{"compound": "Zr2IrZn6", "space_group": "P-3m1", "system": "193Ir Mössbauer spectrum", "method": "r2SCAN", "isomer shift against Ir metal (Ir) [mm/s]": 0.11}
{"compound": "Ca2Rh3IrSi4", "space_group": "P-4m2", "system": "iridium-193 Mössbauer spectra", "method": "r2SCAN", "isomer shift against Ir metal (Ir) [mm/s]": 0.27}
{"compound": "Y4Ir2Cu", "space_group": "R-3m", "system": "iridium-193 Mössbauer spectra", "method": "r2SCAN", "isomer shift against Ir metal (Ir) [mm/s]": 2.36}
{"compound": "Hf3IrZn2", "space_group": "P-3m1", "system": "iridium-193 Mössbauer spectra", "method": "r2SCAN", "isomer shift against Ir metal (Ir) [mm/s]": 1.68}
{"compound": "TiRh6Ir", "space_group": "Fm-3m", "system": "193Ir Mössbauer spectrum", "method": "r2SCAN", "isomer shift against Ir metal (Ir) [mm/s]": 0.73, "quadrupole splitting (Ir) [mm/s]": 0.00}